According to DFT (PBEsol), Sc₅PdGa₄ (P4/mmm) has an average DOS within approximately ±0.4 eV of the Fermi level of 0.557 states/eV per atom.
At the r2SCAN+D3(BJ)-ATM level, N substituting for O in Cs2TeO2F4 (C2/m) (1 in 8) shows a net spin magnetization integrated over the cell of 1 μ_B and a highest spin moment of any atom of 0.727 μ_B.
At the DFT (r2SCAN) level, Ti₅Ta (P2/m) shows an a-axis length of 4.109 Å, a unit cell dimension b of 4.110 Å, a c-axis lattice parameter of 6.533 Å, a calculated density of 6.661 g cm⁻³, a mean nearest-neighbor separation of 2.896 Å and an average distance between Ta and its 12 nearest neighbours of 2.920 Å.
According to MS0, a lanthanum atom occupying a tungsten lattice site in WAl₁₂ (Im3̄) (on 1 of 4 sublattice sites) (remark: doubtful: it includes the strain energy of another functional's geometry) has a substitution energy of 3.46 eV.
According to HSE03, Ag₆AsPSe₈ (Pm) (remark: doubtful: it includes the strain energy of another functional's geometry) has an energy of mixing ΔE_mix (reference states: Ag₃PSe₄ and Ag₃AsSe₄, both in space group Pmn21) of 0.506 meV atom⁻¹.
At the DFT (PBEsol) level, the Zr₃RhPd₂Al₃ (101̄0) surface (P6̄2m) (12.4-Å-thick slab) shows an average DOS within approximately ±0.2 eV of the Fermi level of 0.780 states/eV per atom.
According to PET-OMat-S (machine-learned potential), BaCu₂Si (Pmmn) has a volume of 21.5 Å^3/atom.
According to GW (G0W0 from r2SCAN), K₂Pt (Fm3̄m) has a calculated min. direct gap of 2.170 eV.
According to DFT (PBEsol), CsRb₂K₂LiBi₂ (R3̄m) has a volume of 41.3 Å^3/atom.
According to MACE-MPA-0 (machine-learned potential), Sc₃AlO₆ (Cmc2₁) has a bulk modulus B of 153 GPa.
According to DFT (r2SCAN), the Pb₂O₃ (001) surface (P2₁/c) (3.6-Å-thick slab) has a surface energy γ of 0.68 J/m2.
According to DFT (r2SCAN), a neutral zinc monovacancy (site 2 of 2) in CdHgZn₂Se₄ (Pm) (32-atom supercell, elemental reference states) has a defect formation energy of 3.36 eV.
According to hybrid DFT (HSE06), a phosphorus atom occupying a carbon lattice site in V₄AgGaC₂ (P6̄m2) (on 1 of 8 sublattice sites) has an average DOS within approximately ±0.4 eV of the Fermi level of 0.444 states/eV per atom.
According to HISS, plumboselite (Pb₃SeO₅) has a calculated band gap E_g of 3.91 eV.
According to N12-SX, the (11-20) surface of KYO2 (P63/mmc) (5.1 Å film) has a calculated band gap E_g of 2.54 eV.
According to DFT (PBEsol), La₂ZnPtO₆ (R3̄) has a calculated min. direct gap of 1.818 eV.
At the DFT (r2SCAN) level, a germanium atom occupying an antimony lattice site (next to 2 Al and 2 Ga) in GaAl₄P₂Sb₃ (Cm) (on 1 of 9 sublattice sites) shows an a-axis length of 7.173 Å, a unit cell dimension b of 20.74 Å, a c-axis lattice parameter of 4.094 Å, an average distance from the dopant site to its 4 nearest neighbors of 2.460 Å and a change in average atomic volume of -1.476 %.
At the DFT (r2SCAN) level, a neutral tin monovacancy (site 2 of 2) in Si₅GeSn₄ (I4̄m2) (supercell size: 30 atoms) shows a greatest distance moved by any host atom of 2.791 Å.
At the PET-OMat-S (machine-learned potential) level, FePd₂SeS (Ima2) shows a bulk modulus B of 116 GPa.
At the r2SCAN+rVV10 level, the hexagonal perovskite BaNiO₃ (112̄0) surface (5.6-Å-thick slab) shows an ionization potential (IP) of 4.77 eV.
According to DFT (r2SCAN), NiPt₂Ag₅ (Cmmm) has an average DOS within approximately ±0.4 eV of the Fermi level of 0.496 states/eV per atom, a spin polarisation of the electronic states near the Fermi level of -42.40 %, a G_Hill of 33.16 GPa, a Hill Young's modulus E_H of 92.18 GPa, a highest spin moment of any atom of 0.884 μ_B and an energy of mixing ΔE_mix (reference states: Pt₃Ag₅ and Ni₃Ag₅, both in space group Cmmm) of -41.11 meV atom⁻¹.
At the HISS level, the Ni₃Si₄ (001) surface (C2/m) (13.5-Å-thick slab) shows a work function of 4.56 eV.
At the hybrid DFT (HSE06) level, a neutral sulfur interstitial in Zr₃S (P1) (32-atom supercell, S-rich conditions) (remark: doubtful: it includes the strain energy of another functional's geometry) shows a defect formation energy of -0.66 eV.
According to DFT (LDA), the TaRuO₄ (110) surface (I4₁md) (9.6-Å-thick slab) has an average DOS within approximately ±0.2 eV of the Fermi level of 0.528 states/eV per atom, a spin polarisation of the electronic states near the Fermi level of -27.82 % and a highest spin moment of any atom of 0.723 μ_B.